First-principles data

Q: What does HSE06 give for Sr₂ZrPt₃Sb₄ (P4̄m2, No. 115) (ε_biax = +2.4% in the (001) plane)?
A: The calculated VBM–CBM gap is 0.00 eV.